{"compound": "adsorbate-free Cu2O(111)", "system": "ligand transfer O* + Hhfac → O-H* + hfac*, which hands hfac to a top Cu atom (originally bonded to 1 O), lateral cell area of 1.24 nm²", "method": "r2SCAN+rVV10", "new O–Cu bond length in the product [Å]": 1.83, "new H–O bond length in the product [Å]": 1.04}